First-principles data

Task: estimate the RPBE//rev-vdW-DF2 result for CH<sub>3</sub>OH on Mo(111) (remark: the same calculation in rev-vdW-DF2 missed its lab check).
Answer: energy of adsorption (negative = exothermic) -0.39 eV and E<sub>f</sub> [CH<sub>4</sub>(g)/H<sub>2</sub>O(g)/H<sub>2</sub>(g) reference] 0.90 eV